Computed values

RuRhCo₂ [#8], (010) plane strained biaxially by +1% | PBE | unit cell dimension a 9.570 Å | lattice parameter b 2.629 Å | unit cell dimension c 4.528 Å | ρ_calc 10.62 g/cc | mean nearest-neighbour distance 2.563 Å | distance from cobalt to the closest atom in its first coordination shell 2.541 Å
barium magnesium niobate [#164] | PBE | unit cell dimension a 5.824 Å | unit cell dimension c 7.147 Å | ρ_calc 6.060 g/cc | mean nearest-neighbour distance 2.178 Å; vs expt.: a = 5.775, c = 7.088 Å (1:2 ordered hexagonal perovskite), density 6.211 g/cm³ (hexagonal perovskite, ceramic, X-ray density)
chromium mononitride [#139], (001) plane strained biaxially by -1% | PBEsol | unit cell dimension a 2.855 Å | unit cell dimension c 4.071 Å | ρ_calc 6.604 g/cc | mean nearest-neighbour distance 2.019 Å | distance from chromium to the closest atom in its first coordination shell 2.019 Å | first-shell Cr bond distance (max.) 2.035 Å; vs expt.: unstrained CrN (cubic, Fm-3m): density 6.14 g/cm³ (theoretical)
Y₃Sc₂AlN₆ [#8], (100) plane strained biaxially by +0.8% | r²SCAN | unit cell dimension a 14.57 Å | lattice parameter b 3.285 Å | unit cell dimension c 6.585 Å | ρ_calc 5.050 g/cc | mean nearest-neighbour distance 2.226 Å | distance from scandium to the closest atom in its first coordination shell 2.196 Å